Simulation summary

Formula & Symmetry & Case & Functional & Remark & Result \\
\hline
WSi2 (tungsten silicide) & I4/mmm, no. 139 & gallium diffusing by the vacancy mechanism, replacing silicon, with a silicon-site vacancy as its partner & r²SCAN & - & QB(Ga, TS) from Bader charge analysis 0.13 e; transition-state gallium magnetic moment 0 μB; relaxation volume at the saddle point 1.9 Å^3; shortest Ga–Si separation in the transition-state geometry 2.56 Å; shortest Ga–W separation in the transition-state geometry 2.64 Å \\
vitreous La2Si2O7 & - & one Ar atom, at one cell's bottleneck, in a ring of 4 La, 1 Si and 5 O atoms, centred 1.68 Å from the nearest atom of the undisturbed glass, closest contact Ar to O 2.60 Å & rev-vdW-DF2 on r2SCAN+rVV10 geometries & not checked against measurements; a learned potential made the glass; bonds of the glass change; one of the path's saddles is unconfirmed, so the barrier may be too low & permeation barrier (highest point on the lowest-barrier path through the glass, relative to the free gas) 2.55 eV; migration energy Em (deepest site to the peak of the lowest-barrier path across the glass) 1.87 eV \\
gas-phase protolysis TaH3Cp2 + PH3 → TaH3(PH2)Cp + CpH & - & - & PW6B95-D3(BJ)//ωB97X-D3(BJ) & the same calculation in ωB97M-V missed its lab check on activation energies & Δ‡H at 298 K (singlet PES, referenced to separated reactants) 229.1 kJ/mol \\
bare Al(111) substrate & - & ordered monolayer of the phosphonic acid C11H25O3P (R-PO(OH)2 → RPO3H* + ½ H2, R = undecyl), coverage 3.63 molecules nm⁻², 1 per surface cell & BEEF-vdW on rev-vdW-DF2 geometries & not checked against measurements; a thicker slab binds a little more weakly & per-molecule reaction energy ΔEr (from the uncoated surface and gaseous reactant, ΔEr < 0 favorable) -2.99 eV \\
cubic indium monophosphide & F-43m, no. 216 & silicon substituting for indium neighboring a vacancy on the indium sublattice, charge -2, atom: P with 3 In at 2.52 to 2.53 Å, 2.2 Å from the defect & r2SCAN ΔSCF & such values missed their lab check, which had only other elements; one k-point can split like atoms by about 0.3 eV & ΔEB(P 2p) relative to the perfect crystal -1.07 eV; initial-state component of the phosphorus 2p XPS chemical shift, referenced to the defect-free host -1.04 eV; core-hole screening component of the phosphorus 2p XPS chemical shift vs. the defect-free crystal -0.03 eV \\
Ir(CH2CHCH2)3* → Ir(CH2CHCH2)2(CH2CHCH)* + H* on Ir(211) already carrying 7.7 × 10¹⁴ O adatoms/cm² & - & surface cell area 1.82 nm² & harmonic transition-state theory on optB88-vdW//rev-vdW-DF2 & the same calculation in rev-vdW-DF2 missed its lab check on clean surfaces' barriers; may be too fast, as any rise to the separated fragments isn't counted & log10 kf(200 °C) in s⁻¹ 1.6; log10 kf(300 °C) in s⁻¹ 3.3; log10 kf(400 °C) in s⁻¹ 4.5; log10 of the reactive sticking probability at 300 °C, assuming no blocking by the layer 0.0 \\
adsorbate-free W(110) & - & band of the C-C stretch of CH3 bonded to C (mixed with the C-C stretch of C bonded to three C and Ru; the lower in wavenumber of 2 such; one mode per cell) at the reacting site after the step Ru(dmbd)(CO)3 → Ru(dmbd)(CO)2* + CO* (dmbd = 2,3-dimethylbutadiene), cell area 1.1 nm² & r2SCAN+rVV10 & the product may have lower forms & ⟨d⟩ of the stretching bonds 1.498 Å; Cartesian IFC between the bonded atoms in the bond direction 20.3 eV/Å²; weight of the assigned motion in the band 46 % \\
TiAl3 & I4/mmm & Re migration by the vacancy mechanism, starting from Re on Al's site and a vacancy of Al, whose lowest pair has Re moved to Ti's site & PBEsol on r2SCAN geometries & not checked against measurements; activation energies built on it missed their lab check & Em in the (001) plane 1.50 eV; upper bound on the barrier to 3D long-range migration, Em 2.06 eV; highest transition-state energy among the impurity hops, referenced to the ground-state impurity–vacancy complex 1.50 eV \\
aqueous-phase Si–N bond cleavage of Si(OSiH3)3–NHSiH3 (silicon oxynitride cluster) by F⁻ in the presence of NH4⁺ & - & reactants plus 3 explicit H2O, preformed etchant complex conc. 1 M, associative mechanism & ωB97M-V/C-PCM//B3LYP-D4 & this method missed its lab check; ωB97M-V's Si-N barriers are far below those from measured etch rates & largest free energy barrier at 25 °C measured from the reactants or any preceding minimum 58.3 kJ/mol; per-bond log10 TST rate (rate in s⁻¹) for 1 M preassociated etchant at T = 25 °C 2.6 \\
SiH2CH3 adsorption on the Ru/Si-terminated CsCl-type RuSi(110) surface bearing 12.3 F per nm² & - & surface cell area 0.97 nm² & rev-vdW-DF2 & the surface itself rearranges; the layer rearranges into a lower form than its reference; an adsorbed state may be short-lived; the layer has a lower arrangement that the search missed; may include a further rebuilding of the surface & q_Bader(ads) 0.37 e; ΔΦ_ads -0.40 eV; harmonic ν_max of the adsorbate 3065 1/cm \\
freestanding HfO2 membrane with (010) faces and 6 cation layers, derived from the centrosymmetric Pbcn polymorph & - & planes indexed using lattice constants 4.9, 5.7, 5.2 Å, after adsorption of 2 H2O on each face of the 25 Å² cell & one-shot HSE06 on r2SCAN+rVV10 orbitals and geometries & the same calculation in r2SCAN+rVV10 missed its lab check; it may have no barrier to the lower form; only metastable & specific surface energy (mean of both faces, relative to the crystal and free H2O at 0 K) -0.03 J/m²; ΔE_ads per H2O vs. the bare slab (exothermic if negative) -1.149 eV \\
amorphous In-Zn oxide (In:Zn = 1:2) & - & O atom (neighbours Zn at 1.93 Å (which has 4 O), In at 2.05 Å (5 O), In at 2.13 Å (6 O); 3.23 Å from the defect) at an O vacancy (charge +2; the missing O was bonded to 3 Zn; nearest metals Zn at 2.1 Å, Zn at 2.2 Å, Zn at 2.8 Å, Zn at 2.8 Å and Zn at 3.2 Å) & r2SCAN ΔSCF & not checked against measurements; a learned potential made the glass; without the cell's charged background, about 0.2 eV higher per unit of positive charge & O 1s binding energy relative to the average for oxygen in the defect-free film -0.88 eV \\
zinc-blende GaAs & F-43m & B on Ga's site next to Zn on Ga's site, charge -1, atom: B with 4 As at 2.15 to 2.18 Å, part of the defect & HSE06 ΔSCF on r2SCAN geometries & such values missed their lab check, which had only other elements; one k-point can split like atoms by about 0.3 eV & B 1s core-level binding energy shift relative to substitutional B on the Ga site in charge state 0 -0.30 eV \\
interstitial hydrogen in amorphous indium hafnium zinc oxide (In:Hf:Zn = 3:1:2) & - & q = +1, hydroxyl, r(O–Zn) = 1.95 Å, r(O–In) = 2.13 Å, r(H···O) = 1.77 Å for the next-nearest O & r²SCAN & a learned potential made the glass; this method's wavenumbers just missed their lab check & O-H stretching frequency in the harmonic approximation 3279 1/cm; oxygen–hydrogen bond length 0.986 Å; net Bader charge of H 0.61 e \\
the gas-phase ligand exchange NiCl2 + AlH(CH3)2 → NiHCl + Al(CH3)2Cl & - & - & ωB97X-D3(BJ) & - & S(products) − S(reactants) at 298 K and 1 bar 16.0 J/(mol K); zero-point vibrational energy contribution to the heat of reaction -2.0 kJ/mol \\
amorphous SiO2 surface with OSiMe3 and OH coverages of 2.1 and 2.1 nm⁻², respectively & - & etch step (*O)3Si(OSi(CH3)3) + HF(g) + HF(g) → (*O)2SiF(OSi(CH3)3) + *OH + HF(g) (HF breaking the Si-O back bond, with a second HF as the proton's relay), initial d(Si-O) = 1.60, 1.60, 1.66, 1.66 Å at the reacting Si, 1.66 Å bond broken, cell area 1.45 nm² & r2SCAN+rVV10 & one patch of a glass that a learned potential made; one site of one small amorphous model; the reference surface relaxed to a lower form & ZPE correction to the activation energy from the adsorbed state -0.09 eV; ZPE correction to the transition-state energy relative to the separated reactants 0.08 eV; zero-point energy correction to the co-adsorption energy of the two reactant molecules 0.17 eV; zero-point energy correction to the reaction energy from separated reactants to separated products 0.10 eV \\
attack of H2O2 on the oxidized germanium nitride surface model GeF3-NH2 in water that cleaves Ge–N and leaves O–O intact & - & 3 additional explicit water molecules, 1 M etchant, associative mechanism & PBE0-D3(BJ)/SMD//B3LYP-D4 & this method missed its lab check & free energy ΔG of the fourth reaction intermediate referenced to infinitely separated reactants (adduct, 25 °C) -61.4 kJ/mol; relative free energy of transition state 5 from the separated reactants, Ge–N dissociation and H transfer, 25 °C 19.2 kJ/mol; relative Gibbs energy of the post-reaction complex (25 °C, separated reactants as zero) -60.7 kJ/mol \\
rutile titanium(IV) oxide & - & tungsten substituting for titanium, charge 0, spin 1, about Cs symmetry, nucleus: Ti with 6 O at 1.99 to 2.06 Å, with the most spin & r2SCAN on HSE06 geometries & hardly checked against measurements for such a metal; much of the isotropic part may be the PAW potential's error; the orbital term is left out, and may be large; in a test radical the isotropic part was over 25% off the all-electron value & ⁴⁷Ti isotropic hyperfine coupling constant 5.11 MHz \\
amorphous indium gallium zinc oxide with an atomic ratio of In:Ga:Zn = 2:3:1 & - & O atom (bonded to 1 In, 1 Ga and 1 Zn at 1.86 to 2.13 Å), quenched sample no. 6, free of defects & LAK on r2SCAN geometries & such values missed their lab check; a learned potential made the glass & ¹⁷O quadrupolar coupling constant C_Q -1.86 MHz \\
vitreous Nb2O5 & - & reaction Nb-O + HF → Nb-F + H-O of one molecule with one Nb-O bond, post-reaction configuration for one typical 1.9 Å bond, original first shell of the attacked Nb: 6 O, of the leaving O: 3 Nb at 106° and 131° to the bond & r2SCAN+rVV10 & a learned potential made the glass; the attacked bond doesn't fully break & Nb–O distance (attacked atom to leaving atom) 2.16 Å; internuclear distance r between the attacked niobium and the fluorine of the attacking molecule 1.98 Å; F(molecule)–H(transferred) distance 1.76 Å; distance between the leaving O and the transferred H 0.99 Å \\
gas-phase dissociative ionization e⁻ + SiF3(OSiMe3) → SiF2(OSiMe3) + F⁺ + 2 e⁻ & - & - & CCSD(T)//ωB97X-D3(BJ) & not checked against measurements & thermochemical threshold at 0 K 24.45 eV \\
ZrSi2 (zirconium disilicide) & Cmcm, no. 63 & bound Cl–vacancy pair, with the vacancy on the Si site,, energetically preferred Si site, 10 Si and 4 Zr around Cl, vacancy creation energy counted, Cl supplied by Cl2 gas, removed Si transferred to its elemental reservoir & RPBE on rescaled r2SCAN geometries & not checked against measurements & solution energy without ZPE correction 1.52 eV; heat of solution with the ZPE correction calculated in r2SCAN 1.53 eV \\
a single Hf adatom at a B step (with a triangular microfacet) of Ru(0001) & - & - & GGA-PBEsol & the same calculation in r2SCAN+rVV10 missed its lab check on barriers; the search for paths was incomplete; a saddle lies slightly off the traced path & upper-terrace diffusion barrier (hopping) 0.375 eV; diffusion barrier for hopping along the lower step edge 0.387 eV; interlayer hopping barrier Ea, upper step edge → lower terrace 1.076 eV; ES barrier for descent by hopping, E_saddle(step) − E_saddle(terrace) 0.925 eV; activation energy for step descent via the exchange mechanism, starting at the upper edge 0.741 eV; saddle-point energy for step descent by exchange relative to the terrace-diffusion saddle point 0.590 eV \\
amorphous In-Ga-Zn oxide (In:Ga:Zn = 1:2:1) & - & Ga atom (with a share of the trapped electrons; neighbours O at 1.86, 1.87 and 1.89 Å; nearest metal Ga at 2.49 Å; 5.09 Å from the defect) at interstitial H (charge -1; as a hydroxyl; nearest metals Zn at 2.3 Å, Ga at 2.6 Å, In at 2.7 Å, In at 2.7 Å and In at 2.8 Å) & r²SCAN & such values missed their lab check; a learned potential made the glass; metals trap two of the electrons, and in HSE06 such forms are almost never as stable as charge +1; includes a lasting rearrangement of the glass & ⁷¹Ga quadrupolar coupling constant C_Q -20.7 MHz; quadrupolar asymmetry 0.17 \\